Calculated properties

Q: What does MVS give for CrAlSe3 in Cmc21, orthorhombic?
A: The largest local spin magnetic moment μ_spin is 3.252 Bohr magnetons.

Task: estimate the HSE06 result for a sheet of UO2Br.
Answer: largest local spin magnetic moment μ_spin 0.839 Bohr magnetons

Task: estimate the r2SCAN result for an AgCuF3(100) slab in Pnma, orthorhombic (d_slab = 8.3 Å).
Answer: largest local spin magnetic moment μ_spin 0.777 Bohr magnetons

Task: estimate the r2SCAN result for BaDy2NiO5 in Immm, orthorhombic.
Answer: largest local spin magnetic moment μ_spin 4.855 Bohr magnetons

Task: estimate the optB88-vdW result for a lithium-for-molybdenum substitution (LiMo) in molybdenite (MoS2) in P63/mmc, hexagonal (1 in every 8 substituted).
Answer: largest local spin magnetic moment μ_spin 0.109 Bohr magnetons

Q: What does HSE06 give for the (100) surface of InCrO3 in Pnma (8.0 Å film) (remark: not the ground state)?
A: The largest local spin magnetic moment μ_spin is 2.584 Bohr magnetons.

Task: estimate the r2SCAN result for a V2Rh3(010) slab in Immm, orthorhombic (d_slab = 5.4 Å) (remark: doubtful: the cells may differ in a second way, such as a distortion that only some of them made, so their differences needn't come from the stated change).
Answer: largest local spin magnetic moment μ_spin 1.981 Bohr magnetons

Q: What does r2SCAN give for K3LiIrO4 in C2/c, monoclinic?
A: The largest local spin magnetic moment μ_spin is 1.372 Bohr magnetons.